First-principles data

RPBE+D4 run on lattice diffusion of Ti in Ru (remark: the same calculation in r2SCAN missed its lab check) finished: Q (formation + migration) = 5.43 eV
RPBE run on Ti diffusion along the coincidence interface of Cu(111) with Ti-terminated TiN(111), 4:3 surface unit cells, twist angle 30°, in-plane strain in TiN of -2.4% and -2.4% (remark: the same calculation in r2SCAN missed its lab check; an idealized interface; may depend on the cell's width) finished: total activation energy for diffusion along [-101] = 1.42 eV, total activation energy for diffusion along [1-21] = 1.42 eV, change in diffusion activation energy from bulk to boundary (direction of lowest activation energy) = -0.20 eV, E_a,gb(min) − E_a,bulk + ΔE_seg = -0.41 eV
r²SCAN run on N diffusion along the coincidence interface of Rh(111) with N-terminated wurtzite AlN(000-1), matched at 4:3 surface cells, rotated by 30°, AlN strained by -0.1% and -0.1% (remark: this method missed its lab check; an idealized interface) finished: total activation energy for diffusion along [-101] = 1.18 eV, total activation energy for diffusion along [1-21] = 1.18 eV, change in diffusion activation energy from bulk to boundary (direction of lowest activation energy) = -0.06 eV, E_a,gb(min) − E_a,bulk + ΔE_seg = -0.69 eV
r²SCAN run on diffusion of Ta along the coincidence interface between Rh(111) and Ti-terminated TiN(111), 16:13 surface unit cells, twist angle 13.9°, in-plane strain in TiN of -0.4% and -0.4% (remark: this method missed its lab check; an idealized interface; metastable, as the host can rebuild around the defect) finished: total activation energy for diffusion along [-101] = 3.28 eV, total activation energy for diffusion along [1-21] = 3.28 eV, change in diffusion activation energy from bulk to boundary (direction of lowest activation energy) = -0.43 eV, E_a,gb(min) − E_a,bulk + ΔE_seg = -0.22 eV
RPBE run on diffusion of Ti along the boundary of a Σ7 (321)[-111] symmetric tilt bicrystal of fcc Rh (remark: the same calculation in r2SCAN missed its lab check) finished: total activation energy for diffusion along [-111] = 1.71 eV, total activation energy for diffusion along [1-45] = 1.80 eV, change in diffusion activation energy from bulk to boundary (direction of lowest activation energy) = -1.74 eV, E_a,gb(min) − E_a,bulk + ΔE_seg = -1.77 eV
r²SCAN run on F diffusion along the Σ17 (530)[001] symmetric tilt grain boundary in bcc W (remark: this method missed its lab check) finished: total activation energy for diffusion along [001] = 0.60 eV, total activation energy for diffusion along [3-50] = 1.66 eV, change in diffusion activation energy from bulk to boundary (direction of lowest activation energy) = -0.36 eV, E_a,gb(min) − E_a,bulk + ΔE_seg = -3.45 eV
PBEsol run on diffusion of Ru along the coincidence interface between Ir(111) and Ti-terminated TiN(111), 16:13 surface unit cells, twist angle 13.9°, in-plane strain in TiN of 0.8% and 0.8% (remark: the same calculation in r2SCAN missed its lab check; an idealized interface; metastable, as the host can rebuild around the defect) finished: total activation energy for diffusion along [-101] = 4.40 eV, total activation energy for diffusion along [1-21] = 4.40 eV
RPBE run on B diffusion along the Σ19 (116)[1-10] symmetric tilt grain boundary in bcc Mo (remark: the same calculation in r2SCAN missed its lab check) finished: total activation energy for diffusion along [1-10] = 1.29 eV
r²SCAN run on S GB diffusion in fcc Ir (along the Σ3(112)[1-10] STGB) (remark: this method missed its lab check) finished: total activation energy for diffusion along [1-10] = 1.22 eV, total activation energy for diffusion along [11-1] = 2.36 eV, change in diffusion activation energy from bulk to boundary (direction of lowest activation energy) = -1.49 eV, E_a,gb(min) − E_a,bulk + ΔE_seg = -2.66 eV
PBEsol run on boundary diffusion of Cu in fcc Al along the Σ11 (113)[1-10] symmetric tilt boundary (remark: the same calculation in r2SCAN missed its lab check) finished: total activation energy for diffusion along [1-10] = 1.05 eV, total activation energy for diffusion along [33-2] = 1.30 eV, change in diffusion activation energy from bulk to boundary (direction of lowest activation energy) = -0.29 eV, E_a,gb(min) − E_a,bulk + ΔE_seg = -0.35 eV
r²SCAN run on diffusion of Cl along the fcc Ag Σ5 (210)[001] symmetric tilt GB (remark: this method missed its lab check) finished: total activation energy for diffusion along [001] = 0.58 eV, total activation energy for diffusion along [1-20] = 0.71 eV
RPBE run on F diffusion along the coincidence-site-lattice interface between Cu(111) and β-Si3N4(0001), 9:1 surface unit cells, twist angle 0°, in-plane strain in Si3N4 of -0.3% and -0.3% (remark: the same calculation in r2SCAN missed its lab check; an idealized interface) finished: total activation energy for diffusion along [-101] = 2.35 eV, total activation energy for diffusion along [1-21] = 2.35 eV, change in diffusion activation energy from bulk to boundary (direction of lowest activation energy) = 1.31 eV, E_a,gb(min) − E_a,bulk + ΔE_seg = -1.23 eV